Calculations on vanadium incorporated on the titanium sublattice (site 2 of 2) in tetragonal CrTi₄Zr₂N₇ [I4/mmm, tetragonal] (25% V) with HSE06 (remark: not the ground state) yield a M_tot per cell of 4.641 μB and a largest local magnetic moment (spin contribution) of 2.698 μB.
With r²SCAN, we obtain for Re substituting for Al (next to 1 N) in Al6C3N2 [R-3m] (1 in 24) (remark: doubtful: the result may have an error that comes from the set-up or the analysis) a largest local magnetic moment (spin contribution) of 0.036 μB.
With MS2, we obtain for monoclinic Ga₃InP₂Sb₂ [C2, monoclinic] (remark: doubtful: it includes the strain energy of another functional's geometry) an E_f of -0.21 eV/atom.
With r²SCAN, we obtain for hexagonal PbPdYb [P-62m, hexagonal] (remark: doubtful) an E_f of -0.75 eV/atom.
Calculations on palladium incorporated on the iridium sublattice (Pd_Ir) (site 1 of 3) in orthorhombic Ir₄ScLa₂Sb₃ [C222, orthorhombic] (1 in 12) with optB88-vdW (remark: doubtful: it includes the strain energy of another functional's geometry) yield an energy of substitution of -0.74 eV.
Calculations on a free-standing 2D crystal of monoclinic V₂TiSe₆ [C2/m, monoclinic] (1 layer) with HISS (remark: doubtful: the cells may be in different spin or electronic states, so their differences needn't come from the stated change) yield a largest local magnetic moment (spin contribution) of 1.827 μB.
Calculations on a neutral missing zinc atom (v_Zn) (site 4 of 4) in orthorhombic Zn₄HgS₃Se₂ [Imm2, orthorhombic] (30-atom cell, from the pure elements) with LDA (remark: doubtful: it includes the strain energy of another functional's geometry) yield a ΔE_f of 3.78 eV.
With LDA, we obtain for phosphorus incorporated on the carbon sublattice (P_C) in cubic dititanium carbide (12.5% P) a near-Fermi-level density of states (DOS, window half-width ≈ 0.4 eV) of 0.637 states/eV per atom.
Calculations on the CsCl-type uranium antimonide(110) surface (13.0 Å film) with r²SCAN yield a work function Φ of 3.92 eV.
With HSEsol, we obtain for the tetragonal NiCoFeMn(100) surface [I-4m2, tetragonal] (6.9 Å film) a calculated band gap of 0.00 eV.
Calculations on chromium incorporated on the manganese sublattice (Cr_Mn) in a sheet of MnCaCl₄ (1 in 6) with r²SCAN yield a M_tot per cell of 29 μB and a largest local magnetic moment (spin contribution) of 4.590 μB.
With MACE-MPA-0 (machine-learned potential), we obtain for monoclinic Au₆HfMg₅ [C2/m, monoclinic] a bulk elastic modulus of 77 GPa.
With HSE06, we obtain for gallium incorporated on the silicon sublattice (Ga_Si) in monoclinic Fe₁₀ZrSi₂ [C2/m, monoclinic] (1 in 4) a near-Fermi-level density of states (DOS, window half-width ≈ 0.4 eV) of 0.351 states/eV per atom, a spin polarisation near the Fermi level of -23.07 %, a M_tot per cell of 50.81 μB and a largest local magnetic moment (spin contribution) of 3.067 μB.
With HSE06, we obtain for GaAl5P6 [R3] a lattice constant a of 6.692 Å and a lattice constant c of 19.04 Å.
With r²SCAN, we obtain for a (001)-oriented film of Bi₃In₂Ca₂ (about 10 Å thick ({0001} on the underlying hexagonal axes), with Cd for the outermost In) a near-Fermi-level density of states (DOS, window half-width ≈ 0.2 eV) of 0.562 states/eV per atom.
Calculations on Sc substituting for La in La2W3O12 [C2/c] (1 in 4) with PBEsol yield a calculated largest eigenvalue gap in the neighborhood of the Fermi level of 3.660 eV and a calculated electronic gap between occupied and empty levels of 3.660 eV.